ωB97X-D3(BJ) gives the reactant complex of the gas-phase insertion Al(CH3CH(CH3)O)(CH3)2 + GeH2 → Al(CH3CH(CH3)O)(GeH2CH3)(CH3) (singlet) a r(Al–C) of the scissile bond of 1.95 Å, a Mayer bond order for the aluminum–carbon bond that undergoes cleavage in the reaction of 1.11, a d(Al–Ge) for the bond formed by the reaction of 2.78 Å, a Mayer bond order (MBO) of the Al–Ge bond created during the reaction of 0.25, a d(Ge–C) for the bond formed by the reaction of 4.00 Å and a Mayer bond order (MBO) of the Ge–C bond created during the reaction of 0.00.
ωB97X-D3(BJ) predicts that the insertion AlH(CH3)2(g) + SiHCl(g) → AlH(SiHClCH3)(CH3)(g) (remark: an atom bridges the metal and another atom in the product) has an aluminum–carbon distance across the broken bond in the product of 3.80 Å, an Al–C Mayer bond order in the product (broken bond) of 0.00, an Al–Si internuclear separation for the product's new bond of 2.39 Å, a Mayer bond order (MBO) of the newly formed Al–Si bond in the product of 0.80, a Si–C internuclear separation for the product's new bond of 1.87 Å and a Mayer bond order (MBO) of the newly formed Si–C bond in the product of 1.14.